- strontium magnesium bismuth antimonide SrMg$_2$BiSb [P3m1], holes in the valence band: HSE06 + SOC Seebeck coefficient at 300 K and a carrier concentration of 1e+18 cm⁻³ 337 μV K⁻¹, Seebeck coefficient at 300 K and a carrier concentration of 1e+19 cm⁻³ 174 μV K⁻¹, Seebeck coefficient at 300 K and a carrier concentration of 1e+20 cm⁻³ 72 μV K⁻¹